Simulation summary

| crystal | symmetry | system | method | electronic density of states near the Fermi level (within about 0.2 eV) [states/eV per atom] |
|---|---|---|---|---|
| TaMo | I4/mmm | (110) surface, 11.2 Å film | HSE06 | 0.786 |